DFT results

formula, symmetry, system, theory, remark, result
PdNiGe, No. 129, -, GGA-PBE, doubtful, electronic density of states near the Fermi level (within about 0.2 eV) 0.170 states/eV per atom
WNbS₂Se₂, No. 156, +1.5% biaxial strain in the (0001) plane, PBE+D3(BJ), -, lattice strain Δd/d0 of the (0001) planes -0.429 %